Simulation summary

Task: estimate the sX-LDA result for trigonal WMo2S2Se2Te2 in #156 (P3m1 chemical order, 4% hetero-pairs) (remark: doubtful: it includes the strain energy of another functional's geometry).
Answer: E − E(P3m1 order, 0% unlike pairs) -2.093 meV/atom